- (110) Ga4Ag5 surface (space group I4/mmm), thickness t = 7.0 Å: HSE06 (remark: doubtful: it includes the strain energy of another functional's geometry) surface energy per unit area 0.51 J m⁻²
- (100) CoBaSi2 surface (space group Pmmn), thickness t = 3.9 Å: r²SCAN+rVV10 surface energy per unit area 1.25 J m⁻²